Computed values

When the reaction GeH3SiH3(g) → GeH3* + SiH3* (dissociative adsorption) at two bonded surface atoms (bare Si and bare Si) on otherwise hydrogen-covered (110) surface of silicon (slab area 1.25 nm² per cell) is calculated with HSE06-D3(BJ)//r²SCAN+rVV10 (remark: its k-points omit Γ, so the gap may be too wide), the computed band gap of the thin slab before the reaction step (surface states included) is 1.40 eV, the position of the slab's highest filled level on the vacuum scale prior to the reaction step is -5.35 eV, the energy of the slab's lowest unoccupied state relative to the vacuum level before reaction is -3.95 eV, the computed band gap of the thin slab at the transition state (surface states included) is 2.00 eV and the computed band gap E$_g$ of the thin slab with its surface states in the product-adsorbed configuration is 2.48 eV. When wz-GaN:Zn,Nb with 33.3% Zn and 16.7% Nb as percentages of all cation sites (zero pressure, single Ga$_{24}$Zn$_{16}$Nb$_8$N$_{48}$ SQS realization, lowest switching path found with all atoms free to move independently, 48 f.u.) is calculated with HSE06 on r²SCAN+rVV10 geometries, the computed band gap (at the transition state) is 2.25 eV. We ran HSE06 on interstitial H near the interface of nitrided SiO2 on 4H-SiC(11-20) (host a-SiO$_2$, depth from interface 2: 1.5 Å, bonded neighbors: 1 N at q = +1, 1 Si at q = -1) (remark: one site in one model; a metastable level; the defect moves or rebonds away from this site; this method missed its lab check; includes rebonding) and found that its ε$_{vert}$(0 → -1) − E$_{VBM}$ of 4H-SiC is 3.52 eV, its reorganisation energy released in charge state -1 after vertical charge transition from 0 is 1.91 eV and its ΔQ (0/-1) is 8.6 amu^½ Å. When Cu on Ti's site in rutile TiO2 (P42/mnm) (charge -2, spin 1/2, about C2h symmetry, nucleus: Ti with 6 O at 1.85 to 2.12 Å, 3.44 Å from the atom with the most spin, mean of 2 alike) is calculated with HSE06, the Voronoi atomic spin population ρ is 0.008 electrons, the p-orbital spin population in the atom's PAW sphere is 0.001 electrons and the integrated d spin density inside the atomic PAW sphere is 0.009 electrons. We ran r²SCAN ΔSCF on r²SCAN+rVV10 geometries on a Mo atom (in Cl2Mo; bonded to 2 Cl, and to 4 W of the surface) of reacted MoOCl4 (split into Cl2Mo (on W), O (on W) and 2 × Cl (on W)) on bare W(110) (coverage 0.88 per nm²) (remark: not checked against measurements; other products may be lower; less sure for a transition metal in a compound) and found that its Mo 3d5/2 core-electron binding energy shift (ΔCEBE) relative to Mo attached to O and 4 Cl in an isolated MoOCl$_4$ molecule, after adding the adsorbate-free slab's work function is -7.66 eV, its initial-state part of the Mo 3d5/2 shift (relative to Mo bonded to O and 4 Cl in gaseous MoOCl4, after adding the adsorbate-free surface's work function) is -4.25 eV and its final-state (screening) part of the Mo 3d5/2 shift (relative to Mo bonded to O and 4 Cl in gaseous MoOCl4, after adding the adsorbate-free surface's work function) is -3.41 eV. When the reaction [C4H9O3P]H* + HfI4 → [C4H9O3P]HfI3* + HI at a full inhibitor layer of butylphosphonic acid (bound by BuPO3H2 + OH* → PC4H10O3* + H2O; 3.4 per nm²), less one molecule per cell, on a-SiO$_2$ with a surface OH coverage of 4.1 per nm² (simulation cell cross-section 1.45 nm²) is calculated with ωB97M-V//r²SCAN+rVV10 (remark: not checked against measurements; from a constrained structure, not a true saddle; one patch of a glass that a learned potential made; the products lie above the transition state; the slab has a lower form), the ΔE$_{TS}$ (vs. separated reactants) is -2.02 eV. When Zn$_{17}$La$_2$ (No. 166) (cell and coordinates from the r²SCAN meta-GGA) is calculated with r²SCAN, the ballistic-limit conductance per cross-sectional area, current crossing the (0001) plane is 0.350 ×10¹⁵ S/m², the ballistic-limit conductance per cross-sectional area, current crossing the (10$\bar{1}$0) plane is 0.343 ×10¹⁵ S/m², the ballistic-limit conductance per cross-sectional area, current crossing the (11$\bar{2}$0) plane is 0.338 ×10¹⁵ S/m² and the ballistic-limit conductance per cross-sectional area, current crossing the (10$\bar{1}$1) plane is 0.346 ×10¹⁵ S/m². When Cl$_\text{O}$ in polar orthorhombic zirconium dioxide (at the 4a Wyckoff position with 3 Zr + 1 O neighbours, average distance 2.23 Å) is calculated with r²SCAN, the minimum Cl–Zr interatomic distance in charge state 0 is 2.39 Å, the off-centre displacement of the Cl atom at charge 0 is 0.26 Å, the minimum Cl–Zr interatomic distance in charge state -1 is 2.43 Å and the off-centre displacement of the Cl atom at charge -1 is 0.27 Å. When the HCl + Si(OH)(NH$_2$)$_2$(NHSiH$_3$) reaction yielding SiH$_3$(NH$_2$) + SiCl(OH)(NH$_2$)$_2$ in water (undissociated species, c = 1 mol/L, pure H2O as implicit solvent only) is calculated with LC-ωPBE-D3(BJ)/SMD//B3LYP-D4 (remark: checked against only a few measurements), the free energy of reaction ΔG$_r$ (T = 25 °C) is -38.7 kJ/mol. When the splitting of the Si–Cl bond in SiH$_2$(SiH$_3$)–Cl (a cluster mimicking Si after halogen-based etching) by molecular water under aqueous conditions (extra explicit H2O: 3, medium: pure water, mechanism: associative) is calculated with LC-ωPBE-D3(BJ)/SMD//B3LYP-D4 (remark: this method missed its lab check; the change with temperature is unreliable; rough, as its top isn't a saddle), the lg(k/s⁻¹) per bond from Eyring theory in pure H2O at 80 °C is 8.3 and the lg(k/s⁻¹) per bond from Eyring theory in pure H2O at 160 °C is 7.8. When Ge$_\text{Hf}$ in hafnon (hafnium silicate) (charge -1, spin 1/2, about C2v symmetry, nucleus: Ge with 6 O at 2.07 to 2.20 Å, part of the defect and with the most spin) is calculated with r²SCAN on HSE06 geometries (remark: this charge is never the stable one), the Voronoi atomic spin population ρ is 0.453 electrons. When the electrode reaction [Ce(OH)$_3$(H$_2$O)$_4$]⁺ + H⁺ + e⁻ ⇄ [Ce(OH)$_2$(H$_2$O)$_5$]⁺ in aqueous media is calculated with ωB97M-V/SMD//B3LYP-D4 with 12 explicit outer waters (remark: the method's mean absolute error on like measurements is 0.19 V), the standard reduction potential on the SHE scale is 1.46 V. When Zr$_\text{Ga}$ in wurtzite gallium nitride is calculated with HSE06, the minimum Zr–N interatomic distance in charge state +1 is 2.04 Å and the off-centre displacement of the Zr atom at charge +1 is 0.04 Å. We ran B2GP-PLYP-D3(BJ)//ωB97X-D3(BJ) on gaseous N2O (name: nitrous oxide) and found that its vertical IP is 13.10 eV and its ionization energy (adiabatic) is 13.03 eV. When an O vacancy near an interface of the Hf$_{0.5}$Zr$_{0.5}$O$_2$/SiO$_2$/Si(001) stack (3.7 Å into the amorphous Hf0.5Zr0.5O2 from interface 3, the second interface of SiO2 with Hf0.5Zr0.5O2, at a site bonded to 2 Hf + 1 Zr) is calculated with HISS (remark: one site in one model; a lower structure may be missing; the same calculation in HSE06 missed its lab check), the +2/0 CTL with respect to the VBM of Si is 0.75 eV. When Ba- and Nb-codoped o-HfO$_2$ (Pca2₁), Ba at 3.12% and Nb at 6.25% of the cation sublattice (zero pressure, one Hf$_{29}$Nb$_2$BaO$_{64}$ SQS) is calculated with r²SCAN+rVV10 (remark: not checked against measurements), the isotropic aggregate bulk modulus, (K$_V$ + K$_R$)/2 is 211 GPa and the Hill-averaged shear modulus is 111 GPa. We ran LDA on r²SCAN+rVV10 geometries on a substrate-free ultrathin HfO$_2$ film (polar orthorhombic Pmn21 parent phase, (011) orientation, 5 cation layers) (indexed on a 3.4 × 5.1 × 3.8 Å cell, with 1 × (OH⁻ added on the positive face and H⁺ added on the negative face) per 43 Å² cell, faces named by its polarization as cut) (remark: not checked against measurements; the film left that phase as it relaxed, and what it became depends on the search; sensitive to the arrangement of H) and found that its ΔE$_{vac}$ (P+ surface minus P− surface) is -1.07 eV. We ran PBEsol on the band of the antisymmetric N-C stretch of CH3 bonded to N (mixed with the skeletal bend at Hf bonded to Ge and three N; rock of CH3 bonded to N; 3 modes per cell) at the reacting site after the step Ge-H* + Hf(NMe2)4 → Ge-Hf(NMe2)3* + HNMe2 on Ge(100)-(2×1):H with one H bonded to each Ge of every dimer (supercell cross-section 1.3 nm²) (remark: not checked against measurements; the product may have lower forms) and found that its IR intensity per cell with the field normal to the surface is 11 km/mol. When the gas-phase reaction Al(N(CH3)2)2(CH3O) → AlH(N(CH3)2)2 + HCHO is calculated with PBE0-D3(BJ) (remark: the same calculation in ωB97M-V missed its lab check on main-group barriers; the saddle lies below the separated products), the ΔH‡_298 (single step) is 206.3 kJ/mol and the activation entropy at 298 K and 1 bar (one step) is -10 J/(mol K). We ran r²SCAN on an O atom (bonded to 1 In, 1 Ga and 1 Zn; to 2 In, 1 Ga and 1 Zn without the defect; 2.75 Å from the defect) at an O vacancy (charge +2; the missing O was bonded to 2 In and 1 Ga; nearest metals In at 2.1 Å, In at 2.5 Å, Ga at 2.6 Å, Ga at 3.2 Å and Zn at 3.6 Å) in amorphous InGaZnO4 of low density (5.53 g/cm³) (remark: such values missed their lab check; a learned potential made the glass; includes a lasting rearrangement of the glass) and found that its electric quadrupole coupling constant C_Q of the O-17 nucleus is 4.73 MHz and its asymmetry parameter of the nuclear quadrupole interaction is 0.24. We ran scalar-relativistic r²SCAN on an isolated neutral O–Tc atom pair (for the lowest state found, signed by the polarity of the technetium end) and found that its dipole moment at R = 1 Å is -2.71 D, its dipole moment at R = 1.1 Å is -1.91 D, its dipole moment at R = 1.2 Å is -1.05 D, its dipole moment at R = 1.3 Å is -0.18 D, its dipole moment at R = 1.4 Å is 0.51 D and its dipole moment at R = 1.5 Å is 1.61 D. When the gas-phase reaction Mg(dmap)2 + H2O → Mg(OH)(dmap) + Hdmap (dmap: 1-dimethylamino-2-propoxo) is calculated with r²SCAN-D4//PBE0-D3(BJ) (remark: not checked against measurements), the ΔH$_{rxn}$ at 298 K is 70.5 kJ/mol. We ran r²SCAN on Ga vacancy point defect near the junction of GaN(0001) and Al$_{0.5}$Ga$_{0.5}$N lattice-coherent with it in the plane (interface 2: N-polar GaN(000$\bar{1}$) in contact with Al$_{0.5}$Ga$_{0.5}$N, site 6.0 Å into Al$_{0.5}$Ga$_{0.5}$N with 4 N neighbours) (remark: one site in one model; a nearby site is lower; a lower state of another sort isn't counted; the same calculation in HSE06 missed its lab check) and found that its defect effective U parameter centered on charge state -2 is 0.34 eV. We ran ωB97M-V//r²SCAN+rVV10 on the reaction N-H* + SiH(NMe2)3 → N-Si(NMe2)3* + H2 (SiH(NMe2)3 = tris(dimethylamino)silane) on a-Si$_3$N$_4$ with an areal density of 4.3 per nm² for NH$_2$ and 4.3 per nm² for NH (simulation cell cross-section 1.16 nm²) (remark: r2SCAN+rVV10 missed its lab check on barriers; its edge-sharing tetrahedra may be unusually reactive; one patch of a glass that a learned potential made; the slab has a lower form) and found that its ΔE$_{TS}$ (vs. separated reactants) is 1.08 eV. When the gas-phase dissociative ionization e⁻ + GeMe(OH)3 → Ge(OH)3 + CH3⁺ + 2 e⁻ is calculated with PBE0-D3(BJ)//ωB97X-D3(BJ) (remark: not checked against measurements), the thermodynamic threshold (T = 0 K) is 13.37 eV. We ran r²SCAN+rVV10 on a C atom (in C4H10AlO; bonded to 3 H and C; C-C 1.51 Å) of reacted AlMe2(OiPr) (split into C4H10AlO (on Ir and O) and CH3 (on O)) on Ir(111), with a quarter layer of O in fcc hollows (2×2) (coverage 0.98 per nm²) (remark: other products may be lower) and found that its d$_{min}$(C–H) is 1.09 Å, its d$_{max}$(C–H) is 1.11 Å and its height above the topmost non-hydrogen atom of the adsorbate-free surface is 1.8 Å. When H$_\text{i}$-v$_\text{O}$ in beta-gallium(III) oxide (No. 12) (3-fold Ga-coordinated O site, mean distance 1.91 Å, total magnetic moment 0 μB for q = +3 and 1 μB for q = +2, metastable configuration for q = +3) is calculated with DD-r²SCAN (remark: it has rearranged away from the named sites; one charge is never the lowest (negative U); the pair isn't bound at some charges; one vibration describes it poorly; the host also self-traps holes; such values missed their lab check), the emission FWHM at 0 K for hole capture in charge state +2 is 0.47 eV. When an isolated neutral K–Cd atom pair (lowest electronic state found, classical scattering, repulsive part of the potential, vs. center-of-mass energy) is calculated with scalar-relativistic r²SCAN (remark: not checked against measurements), the MTCS at 100 eV is 4.32 Å², the MTCS at 300 eV is 2.56 Å², the MTCS at 1000 eV is 1.37 Å² and the MTCS at 3000 eV is 0.676 Å². We ran optB88-vdW//rev-vdW-DF2 on the reaction Al(CH3CH(CH2)CH3)3* + Co(tmeda)Cl2* → Al(CH3CH(CH2)CH3)3Cl* + Co(tmeda)Cl* on Al/Co-terminated CoAl(110) (tmeda: tetramethylethylenediamine) (remark: the same calculation in rev-vdW-DF2 missed its lab check; only an estimate, as no saddle converged; the top lies below the separated reactants or products) and found that its E$_{TS}$ − E$_{IS}$, with the reactants adsorbed separately as the initial state is -0.02 eV. When SrTiO$_3$ (perovskite, 8 f.u. cell, 3 Zr in place of Ti) (single SQS, zero stress, space group P1, pseudocubic axes with a ≤ b ≤ c) is calculated with LDA (remark: the same calculation in r2SCAN+rVV10 missed its lab check; the cell is polar, so this may be a frozen ferroelectric's response; omits the quantum motion that keeps real SrTiO3 non-polar), the soft-mode frequency (E ∥ a) is 83 cm-1, the soft phonon frequency for polarization along b is 82 cm-1, the soft phonon frequency for polarization along c is 69 cm-1, the a-axis soft-mode contribution normalized to the a-axis ionic dielectric constant is 0.13, the fraction of the b-axis ionic permittivity due to the soft mode is 0.19 and the fraction of the c-axis ionic permittivity due to the soft mode is 0.16. When the gas-phase ion-pair formation e⁻ + tBuNH2 → (CH3)2CNH2⁺ + CH3⁻ + e⁻ (parent molecule: tert-butylamine) is calculated with B2GP-PLYP-D3(BJ)//ωB97X-D3(BJ) (remark: not checked against measurements), the thermodynamic threshold (T = 0 K) is 8.61 eV. When a C atom (bonded to H and 2 C, and to 2 Ru of the surface; one of 2 alike) of intact adsorbed (2,4-dimethylpentadienyl)(ethylcyclopentadienyl)ruthenium on clean Ru(0001) surface (coverage 0.99 × 10¹⁴ cm⁻²) is calculated with r²SCAN+rVV10 (remark: partly dissociated, with a bond stretched by over 18%), the C–H bond length is 1.17 Å, the smallest bond length d(C–C) is 1.46 Å, the upper end of the C–C bond-length range is 1.49 Å, the d$_{min}$(C_ads–Ru_surf) is 2.17 Å, the longest C–Ru bond length to the surface is 2.25 Å and the height above the topmost non-hydrogen atom of the adsorbate-free surface is 1.8 Å.